Calculations on rhombohedral GaInS<sub>3</sub> (R-3) with MACE-MPA-0 (machine-learned potential) (remark: without LO-TO splitting) yield a maximum zone-center phonon frequency (no LO-TO splitting) of 320 cm^-1.